First-principles data

1. monoclinic hafnium oxide (P2_1/c), niobium–barium defect pair (Nb_Hf–Ba_Hf), charge -1, atom: Ba with 8 O at 2.36 to 3.36 Å, part of the defect: PBEsol ΔSCF on r²SCAN geometries (remark: such values missed their lab check, which had only other elements) core-level Ba 3d binding-energy shift (relative to Ba on Hf's site at charge -2) 0.32 eV